Computed values

r2SCAN run on Pd12CuZn3 in P4/mmm finished: avg. Im ε_inter for λ from 800 to 2500 nm = 40
r2SCAN run on ZrNbGe in Pnma, orthorhombic finished: avg. Im ε_inter for λ from 800 to 2500 nm = 39
r2SCAN run on PdPtCu in I4mm, tetragonal finished: avg. Im ε_inter for λ from 800 to 2500 nm = 47
r2SCAN run on Ti3Co2Ga in P4/mmm, tetragonal finished: avg. Im ε_inter for λ from 800 to 2500 nm = 30
r2SCAN run on LaPd5P in P4/mmm, tetragonal finished: avg. Im ε_inter for λ from 800 to 2500 nm = 23
r2SCAN run on TiPd8Sn2 in C2/m, monoclinic finished: avg. Im ε_inter for λ from 800 to 2500 nm = 46
r2SCAN run on La3Al2Sn4 in C2/m, monoclinic finished: avg. Im ε_inter for λ from 800 to 2500 nm = 37
r2SCAN run on MgIr5Ga4 in P4/mmm finished: avg. Im ε_inter for λ from 800 to 2500 nm = 23
r2SCAN run on Zr3RhPt2Zn2Al in Amm2 finished: avg. Im ε_inter for λ from 800 to 2500 nm = 34
r2SCAN run on PtAg3 in P4/mmm, tetragonal finished: avg. Im ε_inter for λ from 800 to 2500 nm = 22
r2SCAN run on HfRhGa4 in Cmcm finished: avg. Im ε_inter for λ from 800 to 2500 nm = 38
r2SCAN run on HfZrAl2 in P4/mmm, tetragonal finished: avg. Im ε_inter for λ from 800 to 2500 nm = 25